{"formula": "Ir(111) (clean surface)", "case": "bis(ethylcyclopentadienyl)ruthenium adsorbed on a full inhibitor layer of aniline (bound by aniline → aniline*; 1.3 per nm²), 1.59 nm² supercell, gas pressure 10 Pa", "xc": "transition-state theory on rev-vdW-DF2//r2SCAN+rVV10", "remark": "not checked against measurements; with estimated vibrations", "log10(equilibrium coverage) of the molecularly adsorbed species at 250 °C, as a fraction of sites and with reactions neglected": -4.4}
{"formula": "amorphous HfO2 with 6.7 OH per nm²", "case": "(cyclopentadienyl)trimethoxohafnium adsorbed on a full inhibitor layer of butanethiol (bound by BuSH + OH* → C4H9S* + H2O; 3.3 per nm²), less one molecule per cell,, 1.19 nm² cell, gas at 10 Pa", "xc": "transition-state theory on HSE06-D3(BJ)//r2SCAN+rVV10", "remark": "not checked against measurements; one patch of a glass that a learned potential made; with estimated vibrations", "log10(equilibrium coverage) of the molecularly adsorbed species at 250 °C, as a fraction of sites and with reactions neglected": -3.1}
{"formula": "Mo(110), with half a layer of O in threefold hollows (2×1)", "case": "tricarbonyl(trimethylenemethane)ruthenium adsorbed on a full inhibitor layer of butanethiol (bound by BuSH → C4H9S* + ½ H2; 5.0 per nm²), less one molecule per cell,, 1.82 nm² cell, gas at 10 Pa", "xc": "transition-state theory on optB88-vdW//r2SCAN+rVV10", "remark": "not checked against measurements; the reference layer relaxed to a lower form; with estimated vibrations", "log10(equilibrium coverage) of the molecularly adsorbed species at 250 °C, as a fraction of sites and with reactions neglected": -8.4}
{"formula": "Ru(0001) (clean surface)", "case": "tetrakis(dimethylamido)hafnium adsorbed on a full inhibitor layer of diethyl disulfide (bound by Et2S2 → 2 C2H5S*; 2.5 per nm²), 1.57 nm² supercell, gas pressure 10 Pa", "xc": "transition-state theory on rev-vdW-DF2//r2SCAN+rVV10", "remark": "not checked against measurements; with estimated vibrations", "log10(equilibrium coverage) of the molecularly adsorbed species at 250 °C, as a fraction of sites and with reactions neglected": -10.4}
{"formula": "hydroxylated α-cristobalite SiO2(101) (4.9 single silanols/nm²)", "case": "HfCl4 adsorbed on a full inhibitor layer of (dimethylamino)trimethylsilane (bound by SiMe3(NMe2) + H* → SiC3H9* + C2H7N; 2.5 per nm²), less one molecule per cell,, 1.63 nm² supercell, gas pressure 10 Pa", "xc": "transition-state theory on r2SCAN+rVV10", "remark": "not checked against measurements; with estimated vibrations", "log10(equilibrium coverage) of the molecularly adsorbed species at 250 °C, as a fraction of sites and with reactions neglected": -3.1}
{"formula": "W(110) (clean surface)", "case": "MoCl5 adsorbed on a full inhibitor layer of butanethiol (bound by BuSH → C4H9S* + ½ H2; 6.1 per nm²), less one molecule per cell,, 1.48 nm² supercell, gas pressure 10 Pa", "xc": "transition-state theory on optB88-vdW//r2SCAN+rVV10", "remark": "not checked against measurements; it binds more strongly between the inhibitors; the adsorbed precursor is ionized, so this holds only at about one per cell; the reference layer relaxed to a lower form; with estimated vibrations", "log10(equilibrium coverage) of the molecularly adsorbed species at 400 °C, as a fraction of sites and with reactions neglected": 0.0}
{"formula": "H–Si(110) (every top-layer Si singly H-terminated)", "case": "MoCl5 adsorbed, 1.25 nm² supercell, gas pressure 10 Pa", "xc": "transition-state theory on HSE06-D3(BJ)//r2SCAN+rVV10", "remark": "not checked against measurements; its electronic state is in doubt", "log10(equilibrium coverage) of the molecularly adsorbed species at 250 °C, as a fraction of sites and with reactions neglected": -7.6}
{"formula": "native oxide of Co metal (wurtzite CoO(0001) model, 5.7 bridging OH groups per nm²)", "case": "tricarbonyl(trimethylenemethane)ruthenium adsorbed on a full inhibitor layer of aniline (bound by aniline + OH* → C6H6N* + H2O; 3.6 per nm²), 1.40 nm² supercell, gas pressure 10 Pa", "xc": "transition-state theory on optB88-vdW//r2SCAN+rVV10", "remark": "not checked against measurements; this method nearly closes the oxide's gap; with estimated vibrations", "log10(equilibrium coverage) of the molecularly adsorbed species at 250 °C, as a fraction of sites and with reactions neglected": -6.6}
{"formula": "amorphous Al2O3 with 7.2 OH per nm²", "case": "diethylzinc adsorbed on a full inhibitor layer of (dimethylamino)trimethylsilane (bound by SiMe3(NMe2) + H* → SiC3H9* + C2H7N; 2.7 per nm²), 1.11 nm² cell, gas at 10 Pa", "xc": "transition-state theory on r2SCAN+rVV10", "remark": "not checked against measurements; one patch of a glass that a learned potential made; the slab has a lower form; with estimated vibrations", "log10(equilibrium coverage) of the molecularly adsorbed species at 250 °C, as a fraction of sites and with reactions neglected": -6.6}
{"formula": "Cu(111) (clean surface)", "case": "(tert-butylimido)tris(dimethylamido)tantalum adsorbed on a full inhibitor layer of aniline (bound by aniline → C6H6N* + ½ H2; 5.4 per nm²), 1.48 nm² supercell, gas pressure 10 Pa", "xc": "transition-state theory on optB88-vdW//r2SCAN+rVV10", "remark": "not checked against measurements; with estimated vibrations", "log10(equilibrium coverage) of the molecularly adsorbed species at 250 °C, as a fraction of sites and with reactions neglected": -7.9}
{"formula": "β-Si3N4(0001) with 6.0 OH and 6.0 NH per nm², carrying the product of Mo(cht)(CO)3 → Mo(cht)(CO)2* + CO", "case": "H2 adsorbed, 1.50 nm² supercell, gas pressure 10 Pa", "xc": "transition-state theory on ωB97M-V//r2SCAN+rVV10", "remark": "not checked against measurements; the precursor's own reaction is doubtful; the slab has a lower form", "log10(equilibrium coverage) of the molecularly adsorbed species at 250 °C, as a fraction of sites and with reactions neglected": -7.5}
{"formula": "TiN(111) with F adsorbed at full coverage in the would-be N positions of the next layer", "case": "MoOCl4 adsorbed, 0.93 nm² supercell, gas pressure 10 Pa", "xc": "transition-state theory on r2SCAN+rVV10", "remark": "not checked against measurements; includes a rearrangement of the surface", "log10(equilibrium coverage) of the molecularly adsorbed species at 250 °C, as a fraction of sites and with reactions neglected": -2.0}